Calculated properties

formula, space group, functional, remark, net magnetic moment [μB per atom]
Sr23YZr4O32, "Cmmm, orthorhombic", r2SCAN0, -, 0.0
Ba4IrO6, R-3c, r2SCAN+rVV10, -, 0.0
Pt9Ag17Sn, "R3m, rhombohedral", r2SCAN meta-GGA, -, 0.0
Li16MnFe8B7O32, C2, HSE06 hybrid DFT, the magnetic order is undecided, 0.1